DFT results

Within HSE, MgRuIrSn (F4̄3m) is found to have an average volume per atom of 15.4 Å3/atom.